First-principles data

Task: estimate the HSE06 hybrid DFT result for interstitial Y (Yᵢ) in silicon (lowest formation energy configuration for each q) (remark: the spin is unsure; a charge isn't stable at this strain).
Answer: charge transition level ε(+1/0) relative to the VBM at +2% biaxial strain in the (001) plane, most favorable defect orientation 0.848 eV